First-principles data

Calculations on a cubic TaMnFeAl(111) slab in F-43m (terminated by Ta over Fe) with DFT-r2SCAN yield a vacuum work function of 3.79 eV. Calculations on the (001) surface of LaYMn4Ge4 in P4/mmm (ending in half a plane of La over Ge) with DFT-r2SCAN yield a vacuum work function of 2.44 eV. Calculations on a hexagonal ErZnTl(11-21) slab in P63/mmc (terminated by Er over ZnTl) with DFT-r2SCAN yield a vacuum work function of 3.71 eV. Calculations on a tetragonal Ba8As5Se(101) slab in I-4 (terminated by Ba over As, 2 Ba, As, Ba, As, Ba and As) with r²SCAN+rVV10 yield a vacuum work function of 2.67 eV. With DFT-r2SCAN, we obtain for an AlB2-type gadolinium diboride(10-10) slab (terminated by B over B) a vacuum work function of 4.87 eV. With DFT-r2SCAN, we obtain for a hexagonal ScCuGe(11-21) slab in P-62m (terminated by CuGe over Sc) a vacuum work function of 3.92 eV. Calculations on a hexagonal ScZrNi4Al2(10-10) slab in P-6m2 (terminated by ScNi2 over ZrNi2) with DFT-r2SCAN yield a vacuum work function of 3.83 eV. With DFT-r2SCAN, we obtain for an orthorhombic Sc3Ni2Si3(001) slab in Cmcm (terminated by Sc over Ni) a vacuum work function of 3.07 eV. Calculations on a monoclinic KTi5Se8(40-1) slab in C2/m (terminated by Se over Ti) with DFT-r2SCAN yield a vacuum work function of 4.84 eV. With r²SCAN+rVV10, we obtain for a monoclinic Ti2Te3(100) slab in P21/m (terminated by Te over Ti) a vacuum work function of 4.72 eV. With DFT-r2SCAN, we obtain for the (010) surface of Mg8Rh2Pd in C2/m (ending in Mg8Rh2Pd over Mg8Rh2Pd) a vacuum work function of 3.83 eV. Calculations on a rhombohedral ordered HgSe0.8S0.2(01-12) slab in R3m (terminated by a half-occupied layer of Hg over Se, Hg and S) with r²SCAN+rVV10 yield a vacuum work function of 4.28 eV.